Calculated properties

r2SCAN+rVV10 run on PtOF2 in Pca21 finished: computed least direct gap = 1.06 eV, computed band gap with spin-orbit coupling = 0.84 eV